DFT results

cubic Mg₃Si₆P₈ [P4₃32], V_Si center, defect formation energy minimized over growth conditions by r2SCAN with HSE06 band edges (remark: further charges may be stable) => defect formation energy at the valence band maximum (q = -4) 12.05 eV
ZnRh₂O₄ spinel, V_O center by r2SCAN with HSE06 band edges => (0/-1) CTL above the VBM 2.32 eV, (0/-1) CTL below the CBM 0.59 eV, (-1/-2) CTL above the VBM 2.65 eV, (-1/-2) CTL below the CBM 0.26 eV